Computed values

We ran DFT-PBEsol on MgSnO2 (P3m1) (on the lattice of MgZnO2) and found that its ⟨dNN⟩ is 1.966 Å and its mean Sn-site bond distance (CN = 4) is 2.154 Å.
We ran DFT-PBEsol on ordered Cd₀.₇₅Hg₀.₂₅S (P3m1, no. 156) (keeping the Cd₃HgSe₄ lattice) (remark: without LO-TO splitting) and found that its highest Γ-point phonon frequency is 243 cm-1.
When a 2D form of InSb₃Se₂Te₄ is calculated with DFT-PBE, the ⟨dNN⟩ is 2.917 Å, the thickness between the outermost atoms is 7.014 Å, the unit cell dimension a is 4.220 Å, the lattice parameter b is 7.350 Å and the mean In-site bond distance (CN = 6) is 2.945 Å.
We ran PET-MAD-S 1.6 (machine-learned potential) on Pb2SeTe (R-3m) and found that its atomic volume is 32.4 Å³/atom.